Simulation summary

PET-OMat-S (machine-learned potential) run on HfCdNSb [P3m1] finished: elastic tensor component C11 = 47.55 GPa, elastic tensor component C12 = 30.20 GPa, elastic tensor component C13 = 44.77 GPa, elastic tensor component C33 = 82.24 GPa, elastic tensor component C44 = -6.04 GPa
DFT-PBEsol run on CuRhAl [Pmmm], on the lattice of RuRhAl finished: N(E) within ~0.2 eV of E_F = 0.458 states/eV per atom, Fermi-surface average of v_F = 6.191 10⁵ m/s
DFT-PBEsol run on Al₃YO₆ [R3], same cell size and shape as InAl₃O₆ finished: calculated band gap = 5.17 eV
DFT (r2SCAN) run on YGdN₂ [P-6m2], at 5 gigapascals finished: highest spin moment of any atom = 6.764 μB
HSE06@PBE run on ordered Na₀.₅Li₀.₅S [P6₃/mmc], -3% (0001) biaxial strain finished: calculated band gap = 1.71 eV
DFT-PBE run on Tl3Al [P-6m2], at 0.5 GPa (remark: doubtful) finished: N(E) within ~0.2 eV of E_F = 0.340 states/eV per atom
DFT (LDA) run on ZnCs₂SeSO₆ [R-3m], +1% (0001) biaxial strain finished: energy difference ΔE with respect to the unstrained lattice = 1.687 meV atom⁻¹, direction-averaged in-plane stress σ_ip (positive for tension) = 1.678 GPa
PBE+U run on CoK₄O₃ [Cc] finished: volume per atom = 21.2 Å^3/atom
hybrid DFT (HSE06) run on HfTa2TiO8 [Pm], at 8 GPa finished: highest spin moment of any atom = 0.856 μB
DFT (r2SCAN) run on In₄P₂AsSb [Cm] finished: lattice parameter a = 14.37 Å, lattice constant b = 4.324 Å, length of lattice vector c = 7.493 Å, density = 5.200 g/cc, mean nearest-neighbour (NN) spacing = 2.604 Å, cell angle beta (conventional cell) = 99.99 deg
WC+SOC run on SnPtInLi [F-43m] finished: calculated band gap = 0.00 eV
revTPSS run on CrNbS4 [P-6m2] (remark: doubtful) finished: N(E) within ~0.2 eV of E_F = 0.477 states/eV per atom
DFT-PBE run on PtCoMo₂Si₂ [R-3m] (remark: doubtful: it includes the strain energy of another functional's geometry) finished: ΔE_f = 0.18 eV atom⁻¹
DFT-PBEsol run on W₅Nb [Cmmm] finished: volume per atom = 15.9 Å^3/atom
PBEsol0 run on PbCdSeTe [R3m], +0.8% uniaxial strain along [0001] finished: calculated band gap = 1.08 eV
DFT-PBEsol run on In3PAs2 [P3m1] finished: incompressibility = 59 GPa